Calculated properties

Task: estimate the r²SCAN+rVV10 result for NiSnF₈ (P1̄, no. 2).
Answer: net spin moment 0.00 μB per atom

Q: What does DFT (r2SCAN) give for BeSiB₂N₄ (Pmn2₁, no. 31)?
A: The net spin moment is 0.00 μB per atom.

Task: estimate the DFT (r2SCAN) result for Mn2AlTe4 (Fd-3m).
Answer: net spin moment 1.28 μB per atom

Task: estimate the DFT (r2SCAN) result for SrCa₃O₄ (Pm3̄m, no. 221).
Answer: net spin moment 0.00 μB per atom

Q: What does rev-vdW-DF2 give for marcasite-type OsTe₂?
A: The net spin moment is 0.00 μB per atom.

Q: What does DFT (r2SCAN) give for TaNiB₂ (Pnma, no. 62)?
A: The net spin moment is 0.00 μB per atom.

Task: estimate the DFT (r2SCAN) result for AlB2-type HfB2 (P6/mmm).
Answer: net spin moment 0.00 μB per atom

Q: What does DFT (r2SCAN) give for Th2Ni2In (Cmmm)?
A: The net spin moment is 0.00 μB per atom.

Task: estimate the hybrid DFT (HSE06) result for Zn₄PSeSCl (I4̄, no. 82).
Answer: net spin moment 0.00 μB per atom

Q: What does revTPSS give for NbGeSb (P4/nmm, no. 129)?
A: The net spin moment is 0.00 μB per atom.

Q: What does DFT (r2SCAN) give for Fe₃ZnC (R3̄m, no. 166)?
A: The net spin moment is 0.00 μB per atom.

Q: What does DFT (r2SCAN) give for LiSrAs (P6̄m2, no. 187)?
A: The net spin moment is 0.00 μB per atom.

Task: estimate the DFT (r2SCAN) result for Cs₂Na₂SnSi₁₁As₈P₄ (Pm, no. 6).
Answer: net spin moment 0.00 μB per atom

Q: What does DFT (r2SCAN) give for BaLaZr₃Os₂SnS (P4/nmm, no. 129) (remark: the magnetic order is undecided)?
A: The net spin moment is 0.10 μB per atom.

Task: estimate the DFT (r2SCAN) result for Zr₄Co₇Sn₄ (R3m, no. 160) (remark: the magnetic order is undecided).
Answer: net spin moment 0.00 μB per atom

Task: estimate the DFT (r2SCAN) result for LiMnPtSn (F4̄3m, no. 216).
Answer: net spin moment 1.03 μB per atom

Task: estimate the r²SCAN+rVV10 result for NaCaSb (Pnma, no. 62).
Answer: net spin moment 0.00 μB per atom

Q: What does r²SCAN+rVV10 give for Pb₃Bi₂₄ThTe₁₂Se₁₂S₄ (Cm, no. 8)?
A: The net spin moment is 0.00 μB per atom.

Task: estimate the DFT (r2SCAN) result for LaYB₂O₆ (P1̄, no. 2).
Answer: net spin moment 0.00 μB per atom

Q: What does r²SCAN+rVV10 give for LiTaTe2 (P63/mmc)?
A: The net spin moment is 0.00 μB per atom.

Q: What does DFT (r2SCAN) give for MoOsB₄ (Pmmn, no. 59)?
A: The net spin moment is 0.00 μB per atom.

Task: estimate the hybrid DFT (HSE06) result for SrGd₇Sc₈HO₁₅ (Cm, no. 8).
Answer: net spin moment 0.22 μB per atom

Task: estimate the r²SCAN+rVV10 result for NbNiPt₂ (I4/mmm, no. 139).
Answer: net spin moment 0.00 μB per atom

Q: What does DFT (r2SCAN) give for ScFeRh2 (Fm-3m)?
A: The net spin moment is 1.15 μB per atom.

Q: What does hybrid DFT (HSE06) give for RbAgGeF₆ (P6₃mc, no. 186)?
A: The net spin moment is 0.00 μB per atom.

Task: estimate the r²SCAN+rVV10 result for 2H-AuAlO₂ (P6₃/mmc, no. 194).
Answer: net spin moment 0.00 μB per atom

Q: What does r²SCAN+rVV10 give for Ba₇Bi₃ (I4/mmm, no. 139)?
A: The net spin moment is 0.00 μB per atom.

Task: estimate the DFT (r2SCAN) result for Ba₃VO₅ (P4/ncc, no. 130) (remark: the magnetic order is undecided).
Answer: net spin moment 0.00 μB per atom

Task: estimate the DFT (r2SCAN) result for ZnAlPS (Pna2₁, no. 33).
Answer: net spin moment 0.00 μB per atom

Q: What does DFT (r2SCAN) give for HfNb₃C₃ (Pm3̄m, no. 221)?
A: The net spin moment is 0.00 μB per atom.

Task: estimate the hybrid DFT (HSE06) result for In₈Ga₂₄O₄₇Te (P1, no. 1).
Answer: net spin moment 0.00 μB per atom

Q: What does DFT (r2SCAN) give for HfNTe (P2/c, no. 13)?
A: The net spin moment is 0.00 μB per atom.